| crystal | space group | system | theory | remark | result |
|---|---|---|---|---|---|
| CoH$_6$NaZn | P312, no. 149 | - | SevenNet-0+D3(BJ) (machine-learned potential) | - | Voigt–Reuss–Hill shear modulus 15.48 GPa; isotropic Young's modulus in the Voigt–Reuss–Hill (VRH) scheme 41.43 GPa; C$_{11}$ 78.11 GPa; C$_{12}$ 52.05 GPa; C$_{13}$ 17.18 GPa; C$_{33}$ 66.17 GPa |
| TlCuTiS3 | P21/m | - | PET-OMAD-S (machine-learned potential) | - | Voigt–Reuss–Hill shear modulus 24.22 GPa; isotropic Young's modulus in the Voigt–Reuss–Hill (VRH) scheme 61.63 GPa; Poisson's ratio (Hill) 0.272; aggregate compressional wave velocity V$_P$ 3.663 km/s; polycrystalline transverse sound velocity 2.049 km/s; elastic Debye temperature θ$_D$ 251.2 K |
| NbW4Mo | C2/m | - | MACE-MPA-0 (machine-learned potential) | - | Voigt–Reuss–Hill shear modulus 132.1 GPa; isotropic Young's modulus in the Voigt–Reuss–Hill (VRH) scheme 350.3 GPa; Poisson's ratio (Hill) 0.326; aggregate compressional wave velocity V$_P$ 5.718 km/s; polycrystalline transverse sound velocity 2.904 km/s; elastic Debye temperature θ$_D$ 381.9 K |
| La5ScSb6 | C2/m | - | PET-MAD-S 1.6 (machine-learned potential) | - | Voigt–Reuss–Hill shear modulus 27.75 GPa; isotropic Young's modulus in the Voigt–Reuss–Hill (VRH) scheme 70.13 GPa; Poisson's ratio (Hill) 0.264; aggregate compressional wave velocity V$_P$ 3.772 km/s; polycrystalline transverse sound velocity 2.137 km/s; elastic Debye temperature θ$_D$ 219.5 K |
| AlMo$_2$Rh | P4/mmm, no. 123 | with the lattice vectors of Mo$_2$RhCo | MACE-MPA-0 (machine-learned potential) | - | Voigt–Reuss–Hill shear modulus 116.5 GPa; isotropic Young's modulus in the Voigt–Reuss–Hill (VRH) scheme 311.8 GPa; C$_{11}$ 524.7 GPa; C$_{12}$ 226.0 GPa; C$_{13}$ 267.4 GPa; C$_{33}$ 358.8 GPa |
| Au$_7$Co | Fm$\bar{3}$m, no. 225 | - | PET-OMat-S (machine-learned potential) | not the ground state | Voigt–Reuss–Hill shear modulus 16.12 GPa; isotropic Young's modulus in the Voigt–Reuss–Hill (VRH) scheme 46.52 GPa; C$_{11}$ 146.3 GPa; C$_{12}$ 131.1 GPa; C$_{44}$ 26.48 GPa; Poisson's ratio (Hill) 0.443 |
| AgIn$_3$Sb$_2$Se$_2$ | P$\bar{4}$m2, no. 115 | - | MACE-MPA-0 (machine-learned potential) | - | Voigt–Reuss–Hill shear modulus 13.73 GPa; isotropic Young's modulus in the Voigt–Reuss–Hill (VRH) scheme 37.02 GPa; C$_{11}$ 69.48 GPa; C$_{12}$ 24.43 GPa; C$_{13}$ 35.08 GPa; C$_{33}$ 43.11 GPa |
| Mo$_2$NbSe$_8$V | P2/m, no. 10 | - | PET-OMAD-S (machine-learned potential) | - | Voigt–Reuss–Hill shear modulus 66.75 GPa; isotropic Young's modulus in the Voigt–Reuss–Hill (VRH) scheme 160.0 GPa; Poisson's ratio (Hill) 0.199; aggregate compressional wave velocity V$_P$ 5.012 km/s; polycrystalline transverse sound velocity 3.073 km/s; elastic Debye temperature θ$_D$ 378.9 K |
| PtSe$_4$Sn | Imma, no. 74 | - | PET-OMat-S (machine-learned potential) | - | Voigt–Reuss–Hill shear modulus 24.18 GPa; isotropic Young's modulus in the Voigt–Reuss–Hill (VRH) scheme 58.93 GPa; Poisson's ratio (Hill) 0.219; aggregate compressional wave velocity V$_P$ 3.192 km/s; polycrystalline transverse sound velocity 1.916 km/s; elastic Debye temperature θ$_D$ 211.8 K |
| FNiO$_3$Sr$_2$ | P4/nmm, no. 129 | - | PET-OMat-S (machine-learned potential) | - | Voigt–Reuss–Hill shear modulus 45.62 GPa; isotropic Young's modulus in the Voigt–Reuss–Hill (VRH) scheme 117.3 GPa; C$_{11}$ 162.6 GPa; C$_{12}$ 54.68 GPa; C$_{13}$ 60.32 GPa; C$_{33}$ 144.6 GPa |
| PtSc$_3$Zn$_2$ | P$\bar{3}$m1, no. 164 | - | PET-OMat-S (machine-learned potential) | - | Voigt–Reuss–Hill shear modulus 39.19 GPa; isotropic Young's modulus in the Voigt–Reuss–Hill (VRH) scheme 103.1 GPa; C$_{11}$ 159.8 GPa; C$_{12}$ 70.48 GPa; C$_{13}$ 50.39 GPa; C$_{33}$ 175.3 GPa |
| Li2Ga2SiS6 | Cc | on the lattice of Li2In2SiS6 | MACE-MPA-0+D3(BJ) (machine-learned potential) | - | Voigt–Reuss–Hill shear modulus 20.15 GPa; isotropic Young's modulus in the Voigt–Reuss–Hill (VRH) scheme 49.24 GPa; Poisson's ratio (Hill) 0.222; aggregate compressional wave velocity V$_P$ 4.616 km/s; polycrystalline transverse sound velocity 2.760 km/s; elastic Debye temperature θ$_D$ 327.9 K |
| Al$_3$Nb$_4$ | P6/mmm, no. 191 | - | PET-OMAD-S (machine-learned potential) | - | Voigt–Reuss–Hill shear modulus 86.71 GPa; isotropic Young's modulus in the Voigt–Reuss–Hill (VRH) scheme 217.9 GPa; C$_{11}$ 260.4 GPa; C$_{12}$ 90.30 GPa; C$_{13}$ 83.47 GPa; C$_{33}$ 309.0 GPa |
| GaPt$_2$SiZn$_4$ | P$\bar{6}$2m, no. 189 | - | PET-MAD-S 1.6 (machine-learned potential) | - | Voigt–Reuss–Hill shear modulus 46.52 GPa; isotropic Young's modulus in the Voigt–Reuss–Hill (VRH) scheme 124.0 GPa; maximum phonon frequency at Γ (simulation cell) 375.3 cm^-1; configurational energy (P$\bar{6}$m2 ordering taken as zero) -12.53 meV/atom; Poisson's ratio (Hill) 0.333; aggregate compressional wave velocity V$_P$ 4.277 km/s |
| CNb$_2$Pb | P6$_3$/mmc, no. 194 | - | PET-OMAD-S (machine-learned potential) | - | Voigt–Reuss–Hill shear modulus 65.94 GPa; isotropic Young's modulus in the Voigt–Reuss–Hill (VRH) scheme 171.4 GPa; C$_{11}$ 243.7 GPa; C$_{12}$ 85.27 GPa; C$_{13}$ 108.8 GPa; C$_{33}$ 192.9 GPa |
| B3N2As | R32 | - | rVV10 | - | Voigt–Reuss–Hill shear modulus 35.62 GPa; isotropic Young's modulus in the Voigt–Reuss–Hill (VRH) scheme 88.55 GPa; C$_{11}$ 316.4 GPa; C$_{12}$ 43.19 GPa; C$_{13}$ 8.96 GPa |